DFT results

| compound | symmetry | case | theory | result |
|---|---|---|---|---|
| ZnGeS2 | No. 156 | - | r2SCAN, static, by perturbation theory | powder-averaged static SHG coefficient 52.21 pm/V; static SHG d_max (parallel polarizations) 68.13 pm/V |
| Be5Se4S | R3m | - | HSE06 | calculated Eg^dir 4.42 eV |
| Pt2LaSr7 | No. 5 | compare: mixture | LDA | V0 (LDA) 40.41 Å³ per atom; LDA formation energy -0.412 eV/atom |
| ZnGa12As2Te13 | Cm | - | r2SCAN, static, by perturbation theory | powder-averaged static SHG coefficient 63.34 pm/V; static SHG d_max (parallel polarizations) 124.44 pm/V |
| GaHg2AgS4 | No. 121 | - | r²SCAN | shear modulus μ 17 GPa; elastic modulus 46 GPa |
| In2CsSbAs | No. 59 | - | r2SCAN+rVV10 | shear modulus μ 12 GPa |
| Sc2CoBe3 | R-3m | - | r²SCAN | bulk modulus 104 GPa |
| BiPb2TlCs4O6 | No. 4 | - | HSE06 | V/N 28 Å³ per atom |
| AuSiAs | No. 160 | - | HSE06 | calculated band-gap energy 1.3 eV |
| TaIrK2O6 | No. 225 | - | r²SCAN | net magnetic moment μ 0.2 μB per atom |
| zinc aluminate spinel | - | (100) surface plane | r²SCAN | specific surface energy 1.7 J m⁻² |
| Sn2PbPoTe2 | No. 139 | carriers: electrons | HSE06 without spin-orbit coupling, over all directions | electron band mass 0.13 m_e |